HfCl4 adsorbed on α-cristobalite SiO2(101) with 4.9 OCH3 per nm², coverage 0.61 per nm², intact; HSE06-D3//r²SCAN+rVV10 (remark: not checked against measurements; distant slab atoms move, so it may depend on the cell's size); E_slab+ads − E_slab − E_ads,free: -1.06 eV
the Σ51 (117)[1-10] symmetric tilt grain boundary in rock-salt MgO; PBEsol (remark: not checked against measurements); interfacial energy of the grain boundary: 1.938 J m-2
Zn-Si codoped zincblende Al0.75Sc0.25N with 8.33% and 8.33% of the cations replaced, respectively, zero stress, one Al28Sc12Si4Zn4N48 special quasirandom structure (SQS); r²SCAN+rVV10; effective coordination number around Al: 3.9; average bond distance of Al to its bonded neighbors: 1.903 Å; effective coordination number around Sc: 3.9; average bond distance of Sc to its bonded neighbors: 2.058 Å; effective coordination number around Zn: 4.0; average bond distance of Zn to its bonded neighbors: 2.029 Å
zinc-blende SiGe, Zn on the Si site, ordered alloy, lowest-energy configuration for each charge state; DD-r²SCAN (remark: not checked against measurements); elastic dipole P at charge -2, Fermi level at the valence band maximum, with P_ij = P δ_ij (positive for expansion of the host): 1.6 eV
first transition state in the aqueous cleavage of the B-O bond of BF2-OSi(OH)3 (a cluster model of borosilicate glass) by HF with H3O⁺, 3 further explicit waters, etchant at 1 mol/L, its parts already together, associative path; at this point: B-F forms and H transfer; B3LYP-D4/C-PCM; distance between the central B and the leaving O: 1.347 Å; imag. freq. (abs. value): 46 1/cm; incipient B–F bond length: 2.301 Å; attack angle relative to the bond to the leaving group: 98 deg
neutral Sb atom interacting with a neutral I atom in vacuum, lowest-energy state found, with respect to the isolated atoms; scalar-relativistic LDA (remark: not checked against measurements); interatomic potential energy U(r) at r = 1.4 Å: 61.22 eV; interatomic potential energy U(r) at r = 1.5 Å: 41.43 eV; interatomic potential energy U(r) at r = 1.6 Å: 27.60 eV; interatomic potential energy U(r) at r = 1.8 Å: 10.94 eV; interatomic potential energy U(r) at r = 2 Å: 2.736 eV; interatomic potential energy U(r) at r = 2.2 Å: -1.101 eV
cyclic C(C)CHCHCHCH adsorbed on the Rh(111) surface; rev-vdW-DF2 (remark: this method missed its lab check); formation energy (reference species: CH4(g), H2(g)): 5.64 eV
dissociative electron attachment to gas-phase GeH(CF3) yielding H⁻ and Ge(CF3); r²SCAN-D4//ωB97X-D3(BJ) (remark: not checked against measurements); thermodynamic threshold energy at 0 K: 2.18 eV
gas-phase ion-pair formation e⁻ + AlCl2(Me-amd) → AlCl2⁻ + Me-amd⁺ (rearranged) + e⁻, Me-amd: N,N'-dimethylacetamidinato; r²SCAN-D4//ωB97X-D3(BJ) (remark: not checked against measurements); thermodynamic threshold energy at 0 K: 11.22 eV
(111)-stacked superlattice of perovskite-structured SrTiO3 and SrSnO3, 3/1 cation-plane sequence, zero-stress C2/m structure, pseudocubic axis convention a ≤ b ≤ c; LDA (remark: not checked against measurements; its symmetry isn't settled); length of lattice vector a: 3.877 Å; lattice constant b: 3.900 Å; unit cell parameter c: 3.900 Å; cell volume divided by the number of formula units: 58.96 Å^3; average inter-octahedral bond angle at the shared anions: 166.2 deg; largest deviation of α, β or γ from 90°: 0.4 deg
displacement of 2 H2O from [Ca(H2O)8]²⁺(aq) by HO2⁻(aq) to form [Ca(HO2)(H2O)6]⁺(aq), ligand, in any protonation state: peroxide; r²SCAN-D4/SMD//B3LYP-D4 with 12 explicit outer waters (remark: the same calculation in ωB97M-V/SMD missed its lab check; the method's mean absolute error on like measurements is 1.9 log units); log₁₀ K_bind (25 °C): 3.3
amorphous InGaZnO4 with a surface OH concentration of 6.9 per nm², reaction O-H* + WF6 → O-WF5* + HF (first ligand exchange), surface supercell of 1.16 nm²; transition-state theory on r²SCAN+rVV10 (remark: this method missed its lab check on barriers; a lower path may exist; one patch of a glass that a learned potential made; other bonds change too; the products lie above the transition state); common logarithm of the rate constant in s⁻¹ for the adsorbed reactant to cross the barrier at 100 °C: 7.9; common logarithm of the rate constant in s⁻¹ for the adsorbed reactant to cross the barrier at 200 °C: 9.0; common logarithm of the rate constant in s⁻¹ for the adsorbed reactant to cross the barrier at 300 °C: 9.7; common logarithm of the rate constant in s⁻¹ for the adsorbed reactant to cross the barrier at 400 °C: 10.2
the aqueous cleavage of the Si-F bond of Si(OSiH3)2(OH)-F (a cluster model of fluorinated SiO2) by water (helped by HF), 3 further explicit waters, etchant at 1 mol/L, associative path; LC-ωPBE-D3(BJ)/SMD//B3LYP-D4 (remark: this method missed its lab check; in ωB97M-V/SMD it lies below a neighboring minimum, so is no barrier from that side); Gibbs energy ΔG of transition state 2 (transfer of hydrogen) relative to the infinitely separated reactants at 25 °C: 57.0 kJ mol⁻¹
O at an interstitial site in amorphous Ga-Zn oxide (Ga:Zn = 5:1 at. ratio), at a site where it rests at charge 0 as a peroxide ion, with O bonded to Ga at 1.82 Å, and O bonded to Zn at 1.92 Å, Ga at 1.92 Å, Fermi level at the conduction band minimum, against ½O2; r²SCAN (remark: a learned potential made the glass; not checked against measurements, and a related check on crystals missed; one site in one model); formation energy of the defect in the 0 charge state: 1.25 eV; formation energy of the defect in the -2 charge state: -1.85 eV
bare Co(0001), surface Co atom (bonded to 9 Co, and to Cl of the adsorbate; 0.1 Å above the adsorbate-free surface's top heavy atom; one of 4 alike) beside intact adsorbed HfCl4, coverage 1.19 per nm²; RPBE ΔSCF on r²SCAN+rVV10 geometries (remark: its lab check passed, but had no case like this; about the mean of a spin-split line); Co 2p3/2 relative binding energy (substrate line set to zero): -0.21 eV
beta-Si3N4, Ge on the N site, on N bonded to 3 Si at 1.73 Å on average, magnetization 1 μB per cell at charge 0 and 0 μB per cell at charge -1, not the lowest-energy form at charge -1; DD-r²SCAN (remark: one charge is never the lowest (negative U); such values missed their lab check); Franck–Condon shift d_FC in charge state 0, from the geometry of charge state -1: 0.74 eV; HR factor, q = 0, starting at the q = -1 geometry: 8.9; ħΩ (charge 0, 0/-1 configuration coordinate): 72 meV; Franck–Condon shift d_FC in charge state -1, from the geometry of charge state 0: 0.75 eV; HR factor, q = -1, starting at the q = 0 geometry: 8.9; ħΩ (charge -1, 0/-1 configuration coordinate): 73 meV
OH-terminated amorphous TiO2 (4.1 OH nm⁻²), reaction O-H* + Ru(EtCp)2 → O-Ru(EtCp)* + EtCpH (Ru(EtCp)2 = bis(ethylcyclopentadienyl)ruthenium) at a full inhibitor layer of aniline (bound by aniline + OH* → C6H6N* + H2O; 2.7 per nm²), less one molecule per cell,, supercell area of 1.46 nm²; r²SCAN+rVV10 (remark: an unconfirmed saddle; one patch of a glass that a learned potential made); Bader charge of the reacting H atom at the transition state: 0.50 e; Bader charge of the reacting Ru atom at the transition state: 0.83 e; Bader charge of the reacting C atom at the transition state: -0.19 e
near-interface hydrogen interstitial in a-HfO2/ML-MoS2, interface 1, depth 4.3 Å into a-HfO2, CN(Hf) = 1 and CN(O) = 1 for charge +1, CN(Hf) = 2 for charge -1; HSE06+D3(BJ) (remark: one site in one model; shallow levels aren't counted); energetically favoured defect charge q throughout the energy gap of single-layer MoS2: 1 e
bond cleavage in Si2H6* to yield SiH3SiH2* and H* on Ru(0001) with an acetylacetonate adlayer of 1.9 ligands nm⁻², 1.59 nm² cell, acac: acetylacetonate; harmonic transition-state theory on optB88-vdW//rev-vdW-DF2 (remark: the same calculation in rev-vdW-DF2 missed its lab check on clean surfaces' barriers); log10(reaction probability per collision from the gas) at 300 °C, site blocking by the layer ignored: 0.0
gaseous ReO2Cl2, name: dichlorodioxorhenium; ωB97M-V//ωB97X-D3(BJ) (remark: not checked against measurements; unsure, as CCSD(T) disagrees); vertical IE: 9.54 eV
intermediate local minimum on the potential energy surface for the gas-phase addition WOCl4 + BCl3 → W(BCl2O)Cl5, singlet state, after bond formation but before bond cleavage; PBE0-D3(BJ)//ωB97X-D3(BJ) (remark: not checked against measurements); H(298 K) − ΣH(free reactants, 298 K): 1.1 kJ mol⁻¹
water-induced Si–O bond scission in aqueous SiF3-OSi(OH)F2 (a molecular model of SiO2), associative pathway in pure water, 3 extra explicit H2O; LC-ωPBE-D3(BJ)/SMD//B3LYP-D4 (remark: this method missed its lab check; the change with temperature is unreliable); log10 of the Eyring rate constant per bond (s⁻¹) in pure water at 80 °C: 8.6; log10 of the Eyring rate constant per bond (s⁻¹) in pure water at 160 °C: 7.7
amorphous In3GaZn2O8 capped with amorphous Al2O3, O atom (bonded to 3 Al at 1.74 to 1.91 Å; 2.8 Å from the defect's centre; 3.2 Å into the amorphous Al2O3 from the interface) at an O vacancy with added N (charge 0; spin moment 1 μB; 5.3 Å into the amorphous Al2O3 from the interface) in a stack; HSE06 ΔSCF (remark: atoms' shifts narrowly missed their lab check; one small model of the interface; the mean of any spin-split line; includes this model's interface dipole); O 1s chemical shift from the average binding energy in the bulk-like region of the amorphous In3GaZn2O8 in the absence of the defect: 0.50 eV
amorphous Ga-Zn oxide (Ga:Zn = 2:1), O atom (bonded to 1 Ga and 3 Zn; 3.97 Å from the defect) at interstitial H (charge -1; as a hydroxyl; nearest metals Zn at 2.4 Å, Zn at 2.5 Å, Zn at 2.6 Å, Zn at 2.8 Å and Ga at 2.8 Å); r²SCAN (remark: not checked against measurements; a learned potential made the glass; metals trap two of the electrons, and in HSE06 such forms are almost never as stable as charge +1; includes a lasting rearrangement of the glass; without the cell's charged background, about 0.2 eV higher per unit of positive charge; with the core hole its sign may differ); O 1s BE shift (initial state only) vs. mean O BE of the defect-free film: -0.86 eV; initial-state oxygen 1s core-electron binding energy minus that of the same atom without the defect: -0.13 eV
Si(111) with a monolayer of H (one on each outermost Si atom), etch step (*Si)GeH2Cl + HCl(g) → *SiH + GeH2Cl2(g) (HCl breaking the last Ge-Si back bond), in-plane cell area of 1.15 nm²; r²SCAN+rVV10; d(Si–H) of the new bond in the product: 1.50 Å
gas-phase dissociation HfCpCl2 → HfCpCl + Cl; B2GP-PLYP-D3(BJ)//ωB97X-D3(BJ) (remark: not checked against measurements; a ground state's spin is unsure); bond strength (BDE, 0 K): 5.29 eV
initially clean α-MoO3(010) surface with 5.4 O atoms per nm² each replaced by 2 F, cell area 1.29 nm²; r²SCAN+rVV10 (remark: a rebuilt layer, which a real surface needn't reach; the slab may be too thin); average Bader charge before modification on lifted surface Mo bonded to 3 added F: 2.80 e; average Bader charge after modification on lifted surface Mo bonded to 3 added F: 2.86 e; mean intact Mo–O back-bond length prior to modification for a raised surface Mo atom that binds 3 added F: 1.965 Å; average length of the intact Mo–O back bonds after surface modification (lifted surface Mo bonded to 3 added F): 1.976 Å
Mo(CO)6 on the 0.25 ML fcc-O (2×2) precovered Ir(111) surface, molecularly adsorbed at 0.98 per nm²; rev-vdW-DF2 (remark: not checked against measurements; partly dissociated, with a bond stretched by over 18%; at best metastable, as a reacted form is lower in r2SCAN+rVV10; a bond of the surface opens); E_slab+ads − E_slab − E_ads,free: -1.44 eV
dissociative electron attachment to gas-phase AsCl3 yielding Cl⁻ and AsCl2; r²SCAN-D4//ωB97X-D3(BJ) (remark: not checked against measurements); thermodynamic threshold energy at 0 K: -0.40 eV
gas-phase dissociative ionization e⁻ + BMe3(NCMe) → BMe3 + MeCN⁺ + 2 e⁻, NCMe: acetonitrile; CCSD(T)//ωB97X-D3(BJ) (remark: not checked against measurements); thermodynamic threshold energy at 0 K: 12.29 eV
gas-phase dissociation MoCp(CO)2(NO) → MoCp(CO)(NO) + CO; PBE0-D3(BJ)//ωB97X-D3(BJ) (remark: not checked against measurements); bond strength (BDE, 0 K): 2.34 eV
solid Ga(CH6N2)(Me)3 (CH6N2 has SMILES CNN), crystalline molecular solid, P21/c symmetry, primitive-cell Z = 4; PBE0-D4//rev-vdW-DF2 (remark: the same calculation in rev-vdW-DF2 missed its lab check on differences between like compounds); static sublimation energy without vibrational contributions: 90.2 kJ mol⁻¹; subl. enthalpy (298 K): 85.1 kJ mol⁻¹; D4 vdW part of the vibrationless sublimation energy: 64.3 kJ mol⁻¹